DFT results

compound  symmetry  case  theory  binding energy with respect to EF [eV]  core-level shift [eV]  ΔBE (initial-state contribution) [eV]  final-state contribution to the core-level shift [eV]
Ru2Sn3  P-4c2  Sn 3d core level, reference: white tin, in space group 141  r²SCAN  485.21  0.31  -0.09  0.39